formula & case & theory & remark & transition level above valence band of amorphous HfO2 (0/-1) [eV] \\
\hline
O vacancy with 2 of its neighboring O swapped for 2 N, near the a-HfO2/a-SiO2 interface & 1.2 Å into the a-HfO2 from interface 1 & r²SCAN & one site in one model; a nearby site is lower; a lower state of another sort isn't counted; the same calculation in HSE06 missed its lab check & 3.44 \\